{"compound": "CsSrI3", "space_group": "Cmcm", "system": "ion: I, by: vacancy, directions: 1", "method": "r²SCAN (on a learned potential's structures, which DFT didn't relax again where its forces were small, with any size correction from that potential's own relaxations)", "I vacancy migration barrier along the lowest-energy path [eV]": 0.43}